With LAK on r2SCAN geometries, we obtain for an In atom (neighbours O at 2.13, 2.17, 2.18, 2.25, 2.32 and 2.50 Å; nearest metal Zn at 3.06 Å; 4.35 Å from the defect) at an O vacancy (charge +1; the missing O was bonded to 1 In, 1 Ga and 2 Zn; nearest metals Zn at 1.6 Å, Ga at 1.9 Å, Zn at 2.3 Å, In at 3.0 Å and Ga at 3.2 Å) in amorphous InGaZnO4 (remark: a learned potential made the glass; the structure isn't a minimum in HSE06; this form is never the stable one in HSE06) an atomic s spin population ρs in the PAW sphere of 0.002 electrons, a p-orbital spin population in the atom's PAW sphere of 0.000 electrons and a nd↑ − nd↓ in the atom's PAW sphere of 0.000 electrons.
Calculations on a Ga atom (neighbours O at 1.83, 1.85 and 1.87 Å; nearest metal Zn at 2.88 Å; 1.8 Å from the defect) with the most spin in its sphere at an O vacancy (charge +1; the missing O was bonded to 1 Ga and 2 Zn; nearest metals Ga at 1.8 Å, Zn at 2.1 Å, Zn at 2.2 Å, Ga at 2.9 Å and Ga at 3.3 Å) in amorphous Ga-Zn oxide (Ga:Zn = 1:1) with HSE06 on r2SCAN geometries (remark: a learned potential made the glass; this form is never the stable one in HSE06) yield an atomic s spin population ρs in the PAW sphere of 0.059 electrons, a p-orbital spin population in the atom's PAW sphere of 0.060 electrons and a nd↑ − nd↓ in the atom's PAW sphere of 0.021 electrons.
Calculations on an O atom (neighbours Zn at 1.94 Å (which has 4 O), In at 2.16 Å (6 O), In at 2.21 Å (4 O), In at 2.22 Å (5 O); 2.89 Å from the defect) at an O vacancy holding two H (charge +1; as H2; the missing O was bonded to 2 In and 2 Zn; nearest metals In at 2.1 Å, Zn at 2.3 Å, In at 2.6 Å, Zn at 3.0 Å and Ga at 3.4 Å) in amorphous InGaZnO_x (In/Ga/Zn molar ratio 1/1/2) with r²SCAN (remark: a learned potential made the glass; it may ionize in a larger cell; this form is never the stable one in HSE06) yield an atomic s spin population ρs in the PAW sphere of 0.010 electrons and a p-orbital spin population in the atom's PAW sphere of 0.043 electrons.
Calculations on an O atom (neighbours Ga at 1.90 Å (which has 3 O), Zn at 1.96 Å (3 O), Zn at 2.02 Å (4 O), In at 2.31 Å (6 O); 2.3 Å from the defect) at an O vacancy holding one H (charge 0; as H on metal; the missing O was bonded to 2 In, 1 Ga and 1 Zn; nearest metals In at 1.9 Å, Zn at 2.0 Å, Ga at 2.6 Å, In at 2.6 Å and Zn at 3.0 Å) in amorphous InGaZnO_x (In/Ga/Zn molar ratio 1/3/6) with LAK on r2SCAN geometries (remark: a learned potential made the glass; this form is never the stable one in HSE06) yield an atomic s spin population ρs in the PAW sphere of 0.006 electrons and a p-orbital spin population in the atom's PAW sphere of 0.059 electrons.